Simulation summary

amorphous In-Ga-Zn oxide (In:Ga:Zn = 3:2:1), O atom (bonded to 3 In and 1 Ga; 2.93 Å from the defect) at an O vacancy (charge 0; the missing O was bonded to 1 In and 2 Ga; nearest metals In at 1.7 Å, Ga at 1.8 Å, Ga at 2.6 Å, Ga at 3.1 Å and In at 3.8 Å) by r2SCAN meta-GGA (remark: such values missed their lab check; a learned potential made the glass; the sign means little, as η is near 1) → ¹⁷O quadrupolar coupling constant C_Q 1.95 MHz, quadrupolar asymmetry parameter η_Q 1
otherwise H-passivated Si(001)-(2×1) surface, gain peak (mostly the umbrella of CH3 bonded to Ge) in the infrared difference spectrum (after less before, reacting groups only, field normal to the surface, 20 cm-1 line width) of the step SiH3CH3(g) → SiH3* + CH3* (at the two atoms of one dimer (bare Ge and bare Ge)), 2.4 nm² surface cell by r²SCAN+rVV10 (remark: not checked against measurements; the product may have lower forms) → IR intensity gain per cell, expressed as a single line of equal peak height 2.3 km/mol
gaseous Si(OMe)2(OiPr), name: isopropoxodimethoxosilicon by binary-encounter-Bethe (BEB) theory on G0W0 levels//ωB97X-D3(BJ) (remark: not checked against measurements) → total electron-impact ionization cross section Q_ion(8 eV) 0.0149 Å², total electron-impact ionization cross section Q_ion(10 eV) 0.240 Å², total electron-impact ionization cross section Q_ion(12 eV) 0.703 Å², total electron-impact ionization cross section Q_ion(15 eV) 2.63 Å², total electron-impact ionization cross section Q_ion(20 eV) 7.43 Å², total electron-impact ionization cross section Q_ion(30 eV) 14.8 Å²
(101) surface of α-cristobalite SiO2 with 4.9 Q³ silanols/nm², band of the umbrella of CH3 bonded to C (one mode per cell) at the reacting site before the step O-Hf(NEtMe)(OH)2* + H2O → O-Hf(OH)3* + HNEtMe (earlier: Hf(NEtMe)4 binds at O-H and loses NEtMe as HNEtMe, then H2O replaces the grafted group's NEtMe with OH, releasing HNEtMe (twice)), 1.6 nm² surface cell by rev-vdW-DF2 (remark: such values missed their lab check in r2SCAN+rVV10) → harm. freq. 1350 cm^-1
fluorine-terminated bixbyite-type Y2O3(111) with a F surface density of 3.1 nm⁻², ligand transfer F* + Al(CH3)3 → CH3* + AlF(CH3)2, which hands CH3 to a top Y atom (originally bonded to 3 O and 3 F), 1.94 nm² supercell by rev-vdW-DF2//r²SCAN+rVV10 (remark: not checked against measurements) → reaction energy from the separated reactants to the separated products 0.87 eV, reaction energy with products still adsorbed, relative to the separated reactants -1.62 eV, energy to desorb the gaseous product 2.49 eV
4H-SiC, substitutional Na impurity at the C site, 4H, Na on the C(h) site, off-center (interstitial–vacancy-like), q = +2, 1 unpaired electron, no free-carrier scattering, direction-averaged by r²SCAN + T-matrix and Boltzmann transport (remark: this method missed its lab check on dopants that give free carriers; the defect's scattering is probably a little low; leaves out scattering by the defect's spin or reorientation; may not be converged in the phonon mesh; rough, as it's largely extrapolated to long waves) → k_L (300 K, defect conc. 1e21 cm⁻³) 52.8 W/mK
transition structure for gas-phase silyl-group transfer between SiBr4 and Si2Cl6 to form SiBr3SiCl3 and SiBrCl3, singlet reaction channel by ωB97X-D3(BJ) → modulus of the imaginary frequency ω‡ 176 cm^-1, Hirshfeld group charge Q of the atoms originating from the first reactant 0.33 e
amorphous Ga-Zn-O with Ga:Zn = 1:5, O atom (bonded to 1 Ga and 3 Zn; to 1 Ga and 2 Zn without the defect; 2.94 Å from the defect) at an O vacancy (charge 0; the missing O was bonded to 1 Ga and 3 Zn; nearest metals Ga at 1.4 Å, Zn at 1.7 Å, Zn at 2.0 Å, Zn at 2.3 Å and Zn at 3.4 Å) by HSE06 on r²SCAN geometries (remark: such values missed their lab check; a learned potential made the glass) → ¹⁷O quadrupolar coupling constant C_Q 3.82 MHz
bond scission in adsorbed CH3Br yielding CH3* + Br* on the Si/Ti-terminated (131) plane of the C54 polymorph of TiSi2 (Miller indices for a < b < c) by r²SCAN+rVV10//rev-vdW-DF2 (remark: the same calculation in rev-vdW-DF2 missed its lab check) → forward barrier E_a,fwd, referenced to the adsorbed reactant 0.53 eV, transition-state energy referenced to the vapour-phase reactant -0.53 eV
GaN, substitutional Cd impurity at the Ga site paired with a substitutional Sn impurity at the Ga site, most stable geometry for each charge state by r2SCAN meta-GGA (remark: not checked against measurements) → minimum principal component of the elastic dipole tensor for q = 0 (positive = expansive) 17.6 eV, middle principal value of the elastic dipole tensor P_ij at q = 0 (positive = expands the crystal) 18.8 eV, P_1 in the 0 charge state (elastic dipole principal values ordered P_1 ≥ P_2 ≥ P_3, positive for dilatation of the crystal) 19.0 eV
S/Mo(100) at a coverage of 10.1 atoms/nm², recoil ejection of Mo from the surface, outward normal kick, Mo site with 9 Mo-Mo and 4 Mo-S bonds to the surface, 1.56 Å down from the uppermost atom, 0.79 nm² surface cell at 0 K by r2SCAN meta-GGA (remark: this method missed its lab check on differences between elements' cohesive energies) → energy cost of removing a neutral molybdenum atom with all atomic positions fixed 7.30 eV
the gas-phase ligand exchange SnCl2 + SiH3N(CH3)2 → Sn(N(CH3)2)Cl + SiH3Cl by r²SCAN-D4//ωB97X-D3(BJ) (remark: not checked against measurements) → reaction enthalpy ΔH_r (298 K) 26.6 kJ/mol
beta-Si3N4 (space group P63/m), Tc on Si's site, net spin 1 μB at charge -2 and 0 μB at charge -3, in a metastable form at charge -3 by DD-r²SCAN + one-dimensional multiphonon theory with HSE06 coupling (remark: one charge is never the lowest (negative U); a lower electronic state was found; the repulsion is overstated; such values missed their lab check badly, and real capture can be far faster) → direct NMP electron capture cross section, 300 K, charge state -2 8.6e-20 cm²
single Cs atom on free-standing 1H-MoS2 monolayer with a double O_S substitution at one S column by rev-vdW-DF2 on r²SCAN+rVV10 geometries (remark: not checked against measurements) → barrier to cross the sheet from its landing position 12.22 eV
O interstitial near the amorphous HfO2/amorphous InGa3Zn2O8 interface, 0.0 Å into the amorphous HfO2 from interface 2, bonded to 2 O at charge +2, bonded to 2 Hf + 1 In + 1 Zn at charge -2, Fermi level at the VBM of amorphous InGa3Zn2O8, against O2 molecules by HISS (remark: one site in one model; the defect moves or rebonds away from this site; not checked against measurements) → formation energy (q = 0) 0.50 eV
a 6-layer stack of WS2 in AbA BcB CaC AbA BcB AbA stacking, sites lettered from the bottom, anions in capitals by DFT-LDA (remark: not checked against measurements) → cell parameter a (kept at the isolated-layer value) 3.131 Å, potential step (top vacuum minus bottom vacuum) -236.3 mV, 2D polarization P_z (+z upward, normal to the layers) -2.092 pC/m
protonolysis reaction W(OH)3Cl3(g) + H2O(g) → W(OH)4Cl2(g) + HCl(g) by CCSD(T)//ωB97X-D3(BJ) (remark: the same calculation in ωB97M-V missed its lab check on activation energies; a lower saddle may exist; its basis overbinds saddles with such heavy atoms, so the barrier is probably too low) → singlet TS enthalpy relative to isolated reactants (T = 298 K) 51.0 kJ/mol
bare tetragonal SrTiO3(001), SrO-ended, ordered monolayer of the sulfonic acid C4H10O3S (R-SO3H → RSO3* + H*, R = butyl, H* on a surface anion), molecules packed at 4.95 per nm², 3 to a cell by BEEF-vdW on rev-vdW-DF2 geometries (remark: this kind of calculation missed its lab check; such changes were mostly too negative) → coating-induced vacuum level shift without band bending 2.11 eV
amorphous In-Zn-O with In:Zn = 2:1, O atom (bonded to 4 In; 3.41 Å from the defect) at an O vacancy holding two H (charge 0; as two H on metals; the missing O was bonded to 1 In and 2 Zn; nearest metals Zn at 2.0 Å, In at 2.1 Å, Zn at 2.3 Å, In at 3.4 Å and In at 3.4 Å) by r2SCAN meta-GGA (remark: not checked against measurements; a learned potential made the glass; with the core hole its sign may differ) → initial-state ΔBE(O 1s) vs. the O mean in the defect-free film 0.37 eV, initial-state O 1s core-level shift (CLS) from the same atom's binding energy in the pristine structure -0.20 eV
c-BN, substitutional O impurity at the N site paired with a substitutional Si impurity at the B site, net charge +1, electron spin 1/2, roughly Cs local symmetry by r²SCAN on HSE06 geometries (remark: this charge is never the stable one) → summed spin population Σρ(B) 0.56 electrons, summed spin population Σρ(N) 0.15 electrons, summed spin population Σρ(O) 0.12 electrons, summed spin population Σρ(Si) 0.16 electrons
thermal ALD of Ru on Ru(10-11) from Ru(Me-amd)2(CO)2, then Si2H6, doses: 10 Pa for 2 s then 100 Pa for 10 s, with 5 s purges, Me-amd: N,N'-dimethylacetamidinate by a mean-field microkinetic model on optB88-vdW//rev-vdW-DF2 (worse than guessing on published processes) (remark: this model missed its lab check; the precursor already loosens a ligand as it lands; the model has no sink for the precursor's carbon, so any that stays limits growth; no growth of Ru, with solid SiC favoured; that may be false, as this functional puts deposition too far uphill) → net per-cycle Ru growth at 100 °C 0.00 atoms/nm², net per-cycle Ru growth at 200 °C 0.00 atoms/nm², net per-cycle Ru growth at 300 °C 0.00 atoms/nm², net per-cycle Ru growth at 400 °C 0.00 atoms/nm²
amorphous In-Ga oxide (In:Ga = 3:1), metal with a share of the trapped electrons at an O vacancy holding one H (charge -1; with two electrons trapped on metals) by r2SCAN meta-GGA (remark: such values missed their lab check, which had only other elements; a learned potential made the glass; most sites may ionize in a larger cell; some sites aren't minima in HSE06; some sites include a lasting rearrangement of the glass; most sites are probably less stable than at charge +1) → absolute value of C_Q(¹¹⁵In), averaged over 25 In-occupied sites 250 MHz, magnitude of the ¹¹⁵In NQCC C_Q, lowest of 25 In-occupied sites 81 MHz, unsigned quadrupolar coupling C_Q of the ¹¹⁵In nucleus, greatest value among 25 sites where the species is In 502 MHz, spread (1 s.d.) in the absolute value of the nuclear quadrupole coupling constant C_Q of ¹¹⁵In among 25 sites where the atom is indium 103 MHz, 3-site mean of the magnitude of C_Q = eQV_zz/h for In-115 bound to 3 O 336 MHz, 14-site mean of the magnitude of C_Q = eQV_zz/h for In-115 bound to 4 O 253 MHz
GaP, substitutional N impurity at the P site paired with a substitutional O impurity at the P site, charge +1, Cs symmetry, local vibrational mode: the highest of 6, mainly a stretch of Ga-N by RPBE at r²SCAN's lattice → harmonic frequency calculated in the 64-atom host supercell with one k-point 526 cm^-1
cubic La2O3 (space group Ia-3), W at an interstitial site, μ_i = μ_i(pure element) for every species by HSE06 hybrid DFT (remark: a lower state may be missing; a hybrid suits this metal reservoir poorly; not checked against measurements) → formation energy at the VBM for charge state +1 1.97 eV, formation energy at the VBM for charge state 0 5.94 eV